Computed values

Pbcn GeO2 (100) slab model (α-PbO2 prototype, 6 cation layers, no substrate), Miller indices referred to a 4.3 × 5.3 × 4.8 Å cell, 3 H2O adsorbed per 25 Å² surface cell on each side
functional: PBEsol on r²SCAN+rVV10 geometries
remark: not checked against measurements
energy with respect to bulk rutile (P42/mnm) and gas-phase H2O at 0 K: -116.3 meV per cation
energy of the parent bulk crystal relative to bulk rutile (P42/mnm): 98.0 meV per cation